Computed values

- clean W(110) surface, surface W atom (bonded to 10 W, and to N of the adsorbate; 0.1 Å above the adsorbate-free surface's top heavy atom) beside intact adsorbed pyrrole, coverage 0.88 × 10¹⁴ cm⁻²: r2SCAN ΔSCF on r2SCAN+rVV10 geometries (remark: its lab check passed, but had no case like this) W 4f7/2 core-level binding energy (CLBE, Fermi-level reference, aligned to one measured peak) 31.44 eV, W 4f7/2 relative binding energy (substrate line set to zero) 0.05 eV, initial-state component of the W 4f7/2 binding energy shift with respect to the substrate line 0.23 eV, final-state term of ΔE_B(W 4f7/2) relative to the substrate peak -0.18 eV
- metal-insulator-metal structure with W(110) electrodes and an amorphous HfO2 dielectric, W atom (bonded to 1 O at 2.18 Å, 10 W at 2.65 to 3.22 Å and 1 Hf at 3.69 Å; in the electrode's outer plane) in a stack: PBEsol ΔSCF on r2SCAN geometries (remark: atoms' shifts narrowly missed their lab check; one small model of the interface; the stack has a lower, rebuilt form) W 4f7/2 core-electron binding energy (CEBE) from the Fermi level, with one-line calibration to experiment 31.26 eV, W 4f CLS vs. mean BE inside the electrode 0.12 eV, initial-state W 4f CLS (vs. electrode interior average) 0.22 eV, final-state component of the W 4f CLS (vs. mean line in the electrode interior) -0.10 eV
- orthorhombic Hf0.5Zr0.5O2 between W(001) electrodes, W atom (bonded to 2 O at 2.17 to 2.18 Å and 7 W at 2.75 to 3.25 Å; in the electrode's outer plane that the polarization points towards) in a stack: PBEsol ΔSCF on r2SCAN geometries (remark: atoms' shifts narrowly missed their lab check; one small model of the interface) W 4f7/2 core-electron binding energy (CEBE) from the Fermi level, with one-line calibration to experiment 31.27 eV, W 4f CLS vs. mean BE inside the electrode 0.23 eV, initial-state W 4f CLS (vs. electrode interior average) 0.41 eV, final-state component of the W 4f CLS (vs. mean line in the electrode interior) -0.18 eV
- OH-terminated amorphous SiO2 (4.1 OH nm⁻²), W atom (in C8H18N2W; bonded to 2 N, and to 2 O of the surface) of the adsorbed product of the step O-H* + O-W(NtBu)2(NMe2)* → (O)2W(NtBu)2* + HNMe2 (earlier: W(NtBu)2(NMe2)2 binds at O-H and loses NMe2 as HNMe2), coverage 0.69 × 10¹⁴ cm⁻²: HSE06 ΔSCF on r2SCAN+rVV10 geometries (remark: its lab check passed, but had no case like this; one small patch, and a learned potential made the glass; the surface is metastable, as it has a lower form; its calibration, in a metal, may not carry over; the product may have lower forms; less sure for a transition metal in a compound) W 4f7/2 core-level binding energy (CLBE, from the surface's pre-adsorption vacuum level, aligned to one measured peak) 40.05 eV
- clean Mo(110) surface, W atom (in C4O4W; bonded to 4 C and O, and to 2 Mo of the surface) of the adsorbed product of the step W(CO)5* → W(CO)4* + CO* (earlier: W(CO)6 dissociates at its bond to CO), coverage 0.89 × 10¹⁴ cm⁻²: PBEsol ΔSCF on r2SCAN+rVV10 geometries (remark: its lab check passed, but had no case like this; its calibration, in a metal, may not carry over; the product may have lower forms; less sure for a transition metal in a compound) W 4f7/2 core-level binding energy (CLBE, Fermi-level reference, aligned to one measured peak) 31.60 eV
- bare Rh(111), W atom (bonded to 6 F, and to Rh of the surface) of intact adsorbed WF6, coverage 1.01 per nm²: RPBE ΔSCF on r2SCAN+rVV10 geometries (remark: its lab check passed, but had no case like this; its calibration, in a metal, may not carry over; less sure for a transition metal in a compound) W 4f7/2 core-level binding energy (CLBE, Fermi-level reference, aligned to one measured peak) 34.14 eV
- amorphous SiO2 between W(110) electrodes with 1.8 more O per nm², W atom (bonded to 1 O at 1.91 Å and 10 W at 2.70 to 3.30 Å; in the electrode's outer plane) in a stack: r2SCAN ΔSCF (remark: atoms' shifts narrowly missed their lab check; one small model of the interface; the stack has a lower, rebuilt form) W 4f7/2 core-electron binding energy (CEBE) from the Fermi level, with one-line calibration to experiment 31.56 eV, W 4f CLS vs. mean BE inside the electrode 0.45 eV
- amorphous Al2O3 film with W(110) top and bottom electrodes and 6.2 × 10¹⁴ cm⁻² of extra oxygen, W atom (bonded to 1 O at 2.04 Å and 10 W at 2.62 to 3.27 Å; bonded to the added O; 2.2 Å into the electrode from the electrode's outer plane) at interstitial O (3.3 Å into the electrode from the electrode's outer plane) in a stack: PBEsol ΔSCF on r2SCAN geometries (remark: atoms' shifts narrowly missed their lab check; one small model of the interface; the stack has a lower, rebuilt form) W 4f7/2 core-electron binding energy (CEBE) from the Fermi level, with one-line calibration to experiment 31.38 eV, W 4f XPS chemical shift from the mean line of the electrode interior in the defect-free stack 0.23 eV, W 4f core-level shift in the initial-state approximation, relative to the average for atoms inside the electrode in the absence of the defect 0.28 eV, final-state contribution to the W 4f core-level shift relative to the mean line inside the electrode without the defect -0.05 eV